Simulation summary

intact Si–Si bond close to the Si$_4$O$_5$N$_2$/Si(001) interface, 1.0 Å into the Si from interface 1, total charge 0, reaction: Si-Si + HF → Si-F + H-Si | r2SCAN + transition-state theory with a kT/h prefactor (remark: one path at one site in one model; not checked against measurements) | log10(k$_f$/s⁻¹) with zero-point energy correction at 125 °C: -1.9 | log10(k$_f$/s⁻¹) with zero-point energy correction at 400 °C: 4.4 | zero-point-corrected log10 of the reverse reaction rate in s⁻¹ at 125 °C: -10.0 | zero-point-corrected log10 of the reverse reaction rate in s⁻¹ at 400 °C: -0.4
intact In–O bond near the amorphous HfO$_2$/amorphous InGaZn$_4$O$_7$ interface, 0.7 Å into the amorphous InGaZn4O7 from interface 2, total charge 0, reaction: among the atoms of In-O + H2O, a step that breaks Zn-O, O-Hf, Hf-O, Hf-O and O-H and forms In-O, Zn-O, Hf-O and O-H | r2SCAN+rVV10 + transition-state theory with a kT/h prefactor (remark: one path at one site in one model; a more direct path may be much lower; not checked against measurements) | log10(k$_f$/s⁻¹) with zero-point energy correction at 125 °C: 7.6 | log10(k$_f$/s⁻¹) with zero-point energy correction at 400 °C: 10.0 | zero-point-corrected log10 of the reverse reaction rate in s⁻¹ at 125 °C: 7.6 | zero-point-corrected log10 of the reverse reaction rate in s⁻¹ at 400 °C: 10.0
normal near-interfacial Si-Si bond in a nitrided-SiO$_2$-on-Si structure ((001) orientation), 1.2 Å into the Si from interface 1, total charge 0, reaction: Si-Si + HCl → Si-Cl + H-Si | r2SCAN + transition-state theory with a kT/h prefactor (remark: one path at one site in one model; a route with other bond changes is lower; more than one step, with one saddle converged; not checked against measurements) | log10(k$_f$/s⁻¹) with zero-point energy correction at 125 °C: -7.0 | log10(k$_f$/s⁻¹) with zero-point energy correction at 400 °C: 1.4 | zero-point-corrected log10 of the reverse reaction rate in s⁻¹ at 125 °C: -7.0 | zero-point-corrected log10 of the reverse reaction rate in s⁻¹ at 400 °C: 1.4
near-interface Ge dangling bond with two Si and one Ge back-bonds at SiO$_2$ on strain-relaxed Si$_{0.75}$Ge$_{0.25}$(001), 0.9 Å into the Si0.75Ge0.25 from interface 1, total charge +1, reaction: Ge-H + H in a bond of the channel → bare Ge + H2 | HSE06 + transition-state theory with a kT/h prefactor (remark: one path at one site in one model; this method missed its lab check) | log10(k$_f$/s⁻¹) with zero-point energy correction at 125 °C: 0.6 | log10(k$_f$/s⁻¹) with zero-point energy correction at 400 °C: 5.8 | zero-point-corrected log10 of the reverse reaction rate in s⁻¹ at 125 °C: 8.9 | zero-point-corrected log10 of the reverse reaction rate in s⁻¹ at 400 °C: 10.8
dangling bond of Ge3≡Ge• type near the Ge(001)/GeO$_2$ interface, 0.9 Å into the Ge from interface 1, total charge 0, reaction: Ge• + HF → Ge-F + H | HISS + transition-state theory with a kT/h prefactor (remark: one path at one site in one model; a route with other bond changes is lower; more than one step, with one saddle converged; not checked against measurements) | log10(k$_f$/s⁻¹) with zero-point energy correction at 125 °C: -6.5 | log10(k$_f$/s⁻¹) with zero-point energy correction at 400 °C: 1.6
N3≡Si• dangling bond near the Si$_3$N$_4$/GaN polar-face interfaces, 5.1 Å into the amorphous Si3N4 from interface 2, the N face, (000-1), of GaN against Si3N4, total charge 0, reaction: Si-H + H′2 → Si-H′ + HH′ | HISS + transition-state theory with a kT/h prefactor (remark: one path at one site in one model; a route with other bond changes is lower; not checked against measurements) | log10(k$_f$/s⁻¹) with zero-point energy correction at 125 °C: -24.1 | log10(k$_f$/s⁻¹) with zero-point energy correction at 400 °C: -8.8 | zero-point-corrected log10 of the reverse reaction rate in s⁻¹ at 125 °C: -24.1 | zero-point-corrected log10 of the reverse reaction rate in s⁻¹ at 400 °C: -8.8
O vacancy near the interface of HfO$_2$/SiO$_2$ on Si(001), 4.5 Å into the amorphous HfO2 from interface 2, the first interface of SiO2 with HfO2, total charge 0, reaction: the O vacancy + H2 → 2 H on its cations | RPBE + transition-state theory with a kT/h prefactor (remark: one path at one site in one model; not checked against measurements) | log10(k$_f$/s⁻¹) with zero-point energy correction at 125 °C: 9.6 | log10(k$_f$/s⁻¹) with zero-point energy correction at 400 °C: 11.2 | zero-point-corrected log10 of the reverse reaction rate in s⁻¹ at 125 °C: -7.7 | zero-point-corrected log10 of the reverse reaction rate in s⁻¹ at 400 °C: 1.0
a C dangling bond (backed by three Si) near the interface of SiO2 on the polar faces of 4H-SiC, 0.8 Å into the 4H-SiC from interface 2, the C face, (000-1), of 4H-SiC against SiO2, total charge 0, reaction: C-H + H2O → C-OH + H2 | HSE06 + transition-state theory with a kT/h prefactor (remark: one path at one site in one model; an end point may not be fully relaxed; more than one step, with one saddle converged; not checked against measurements) | log10(k$_f$/s⁻¹) with zero-point energy correction at 125 °C: -40.7 | log10(k$_f$/s⁻¹) with zero-point energy correction at 400 °C: -18.6